First-principles data

| Formula | Case | Theory | Remark | Apparent activation energy relative to the separated reactants [eV] | Surface reaction barrier starting from the adsorbed state [eV] | Final-state energy with products adsorbed, relative to reactants at infinite separation [eV] | ΔE_rxn (separated reactants → separated products) [eV] |
|---|---|---|---|---|---|---|---|
| amorphous HfO2 with 6.7 OH per nm² | reaction O-[C3H9Si]* + LaCp3 → O-La(C5H5)2* + [C3H9Si]C5H5 (LaCp3 = tris(cyclopentadienyl)lanthanum) at a full inhibitor layer of (dimethylamino)trimethylsilane (bound by SiMe3(NMe2) + H* → SiC3H9* + C2H7N; 2.5 per nm²), 1.19 nm² cell | rev-vdW-DF2//r²SCAN+rVV10 | not checked against measurements; one patch of a glass that a learned potential made | 2.15 | 3.09 | 0.57 | 0.48 |